Calculated properties

* Hf2CSb (R-3m), N substituting for C, 1 in 7: r²SCAN+SOC (remark: doubtful: it includes the strain energy of another functional's geometry) energy of substitution -1.0 eV
* alpha-Co (P6$_3$/mmc), Ge$_{Co}$ defect, 1 in 36: PET-OMat-S (machine-learned potential) energy of substitution -0.3 eV